Computed values

neutral Fe atom interacting with a neutral Pd atom in vacuum, lowest state found, head-on (180° c.m. scattering), c.m. energies
functional: scalar-relativistic LDA
remark: not checked against measurements
r_min at 1000 eV: 0.602 Å
r_min at 3000 eV: 0.4262 Å

neutral Sr atom interacting with a neutral In atom in vacuum, lowest state found, head-on (180° c.m. scattering), c.m. energies
functional: scalar-relativistic ωB97M-V
remark: not checked against measurements
r_min at 1 eV: 2.571 Å
r_min at 3 eV: 2.250 Å
r_min at 10 eV: 1.877 Å
r_min at 30 eV: 1.539 Å
r_min at 100 eV: 1.200 Å
r_min at 300 eV: 0.933 Å

neutral Ir atom interacting with a neutral Au atom in vacuum, lowest state found, head-on (180° c.m. scattering), c.m. energies
functional: scalar-relativistic Hartree-Fock
remark: not checked against measurements
r_min at 300 eV: 1.023 Å
r_min at 1000 eV: 0.784 Å
r_min at 3000 eV: 0.592 Å

neutral Lu atom interacting with a neutral Au atom in vacuum, lowest state found, head-on (180° c.m. scattering), c.m. energies
functional: scalar-relativistic PBE0
remark: not checked against measurements
r_min at 1000 eV: 0.764 Å
r_min at 3000 eV: 0.581 Å

an isolated pair of neutral P and Co atoms, lowest electronic state found, head-on collision, by centre-of-mass energy
functional: scalar-relativistic PBE0
remark: not checked against measurements
r_min at 1000 eV: 0.4625 Å
r_min at 3000 eV: 0.3079 Å

an isolated pair of neutral F and Ti atoms, lowest electronic state found, head-on collision, by centre-of-mass energy
functional: scalar-relativistic ωB97M-V
remark: not checked against measurements
r_min at 1000 eV: 0.3799 Å
r_min at 3000 eV: 0.2338 Å

neutral O atom interacting with a neutral Ta atom in vacuum, lowest state found, head-on (180° c.m. scattering), c.m. energies
functional: scalar-relativistic CCSD(T)
remark: not checked against measurements
r_min at 300 eV: 0.673 Å
r_min at 1000 eV: 0.4749 Å
r_min at 3000 eV: 0.3233 Å

neutral Rh atom interacting with a neutral Xe atom in vacuum, lowest state found, head-on (180° c.m. scattering), c.m. energies
functional: scalar-relativistic r²SCAN
remark: not checked against measurements
r_min at 1000 eV: 0.720 Å
r_min at 3000 eV: 0.520 Å